DFT results

formula; symmetry; system; functional; result
monoclinic GaGe₁₁; #8; -; DFT-LDA; mean atomic volume 18 Å3/atom
tetragonal Ba₂HgFeS₄; #123; +0.5% (110) biaxial strain; HSEsol; calculated bandgap energy 0.0 eV
tetragonal Cs₂PbSnCl₆; #83; -; RPBE; hole eff. mass (directional harmonic avg.) 0.250 m_e
GeSiO4; Cmmm; at 1.5 GPa; GGA-PBEsol; "a 6.049 angstrom; b 6.114 angstrom; unit cell dimension c 2.782 angstrom; ρ 5.317 g/cm3; ⟨dNN⟩ 1.806 angstrom; shortest bond length from Si to its first coordination sphere 1.794 angstrom"
trigonal Pb₂GeSe₃; #164; -0.5% (10-10) biaxial strain; MACE-MPA-0 (machine-learned potential); "E(ε) − E(0) 0.306 meV/atom; average in-plane stress (tensile positive) -0.357 GPa"
AuGa3; Amm2; -; PET-OMat-S (machine-learned potential); mean atomic volume 19 Å3/atom
monoclinic Pb₃Ta₂O₈; #5; -; r²SCAN; hole eff. mass (directional harmonic avg.) 1.317 m_e
CoNiIn; P3m1; -; PET-OMat-S (machine-learned potential); mean atomic volume 14 Å3/atom
ScIn3N4; Cm; on the lattice of In3GaN4; mBJ; calculated direct gap Eg,dir 1.992 eV
tetragonal CoPd₃Si₄; #99; -; SevenNet-l3i5 (machine-learned potential); "C11 133.0 GPa; C12 149.4 GPa; C13 131.0 GPa; C33 240.8 GPa; C44 43.93 GPa"
orthorhombic CsY₂CuS₄; #63; -; GGA-PBEsol; "ρ 4.473 g/cm3; ⟨dNN⟩ 2.586 angstrom; a 3.944 angstrom; b 13.88 angstrom; unit cell dimension c 13.63 angstrom; average Cs-site bond length (6 nearest neighbors) 3.330 angstrom"
monoclinic CrTiCN; #8; +2% (001) biaxial strain; GGA-PBEsol; mean atomic volume 9 Å3/atom